MgVF6 (space group Cm) | MACE-MPA-0 (machine-learned potential) | cell volume per atom: 15 Å^3/atom
Y6C2N (space group No. 12), biaxial ε_∥ = +1.5%, (010) plane | DFT (PBEsol) | N(E) within ~0.2 eV of E_F: 0.914 states/eV per atom | E_strain: 4.266 meV atom⁻¹ | average in-plane stress (σ_xx + σ_yy)/2 (tensile > 0): 2.077 GPa
W3SiC (space group No. 63) | r2SCAN meta-GGA | N(E) within ~0.2 eV of E_F: 0.636 states/eV per atom
SbGa2NAs2 (space group No. 44) | MACE-MPA-0 (machine-learned potential) | lowest optical-branch frequency at the BZ center (negative for an imaginary mode): -31.68 cm⁻¹